## Y6Ge3Se2S (space group C2/m, monoclinic)
r²SCAN results
average DOS within approximately ±0.4 eV of the Fermi level: 0.216 states/eV per atom

## GeO (space group P213)
HSE06 results
mean atomic volume: 14.4 A^3/atom

## Mn2As (space group P4/nmm)
PBEsol+SOC results
calculated bandgap: 0.00 eV

## PtTeClF (space group P-1, triclinic)
vdW-DF-cx results
mean atomic volume: 20.5 A^3/atom

## PbSnTi6 (space group Amm2, orthorhombic)
LDA results
remark: doubtful: it includes the strain energy of another functional's geometry
ΔHf: -0.24 eV per atom

## ZrGaAl2 (space group I4/mmm), at 15 GPa
SCAN results
calculated bandgap: 0.00 eV

## Ag4PdPt (space group Pmmm, orthorhombic)
r²SCAN results
remark: without LO-TO splitting
maximum zone-center phonon frequency (no LO-TO splitting): 180 cm-1

## Al2Fe7 (space group P-3m1, trigonal), ε_biax = +2.4% in the (0001) plane
EAM (force field) results
remark: without LO-TO splitting
maximum zone-center phonon frequency (no LO-TO splitting): 338 cm-1